Simulation summary

Formula & Symmetry & Method & ν (Hill average) & Longitudinal sound speed in the polycrystalline material [km/s] & Transverse wave speed c_T in a polycrystalline solid [km/s] & Debye temperature from elastic wave velocities [K] \\
\hline
ScCu₄Cd & F4̄3m, No. 216 & HSE06 & 0.268 & 4.894 & 2.755 & 372.3 \\